Computed values

gas-phase ion-pair formation e⁻ + SbH(NHMe)2 → SbH(NHMe)⁻ + NHMe⁺ (rearranged) + e⁻ by CCSD(T)//ωB97X-D3(BJ) (remark: not checked against measurements) -> thermochemical onset at 0 K 7.32 eV
0.25 ML O(hcp)/Ru(0001)-(2×2), surface Ru atom (bonded to O and 9 Ru, and to Zr of the adsorbate; 1.2 Å below the adsorbate-free surface's top heavy atom) beside intact adsorbed Zr(NMe2)4, at a coverage of 0.99/nm² by PBEsol ΔSCF on r2SCAN+rVV10 geometries (remark: its lab check passed, but had no case like this) -> BE(Ru 3d5/2) relative to the Fermi edge with single-line experimental calibration 279.87 eV, ΔBE(Ru 3d5/2) vs. the substrate peak -0.12 eV